Calculations on HfZrC2 in R-3m (-1.2% uniaxial strain along [1-100]) with PBE yield a N(E) within ~0.2 eV of E_F of 0.148 states/eV per atom, an energy relative to the unstrained structure of 2.429 meV per atom and a stress along the uniaxial loading direction (positive for tension) of -4.973 GPa. With revPBE, we obtain for elpasolite dicesium sodium yttrium hexachloride (remark: doubtful) a hole effective mass m_h* harmonically averaged over directions of 1.893 m0. Calculations on Ag3MnAs2O8 in C2/c with PBE+U yield a volume per atom of 13.6 Å^3/atom. Calculations on a two-dimensional (2D) nanosheet of HfSSe with HSE06 yield a calculated band-gap energy of 1.62 eV.